When a neutral N vacancy in HfZrCN in P3m1 (36-atom cell, from the pure elements) is calculated with PBE (remark: doubtful: it includes the strain energy of another functional's geometry), the formation energy E_f is 2.40 eV.

When orthorhombic ZrSc2Ru3P3 in Amm2 is calculated with MACE-MPA-0 (machine-learned potential), the Debye temperature from elastic constants is 470.4 K.

When a thin (100)-oriented layer of NbMo (about 8 Å thick) is calculated with PBE, the DOS near E_F (about ±0.2 eV) is 1.121 states/eV per atom.

We ran PBE on tetragonal Co2NiSi6 in I4/mmm and found that its DOS near E_F (about ±0.2 eV) is 0.256 states/eV per atom.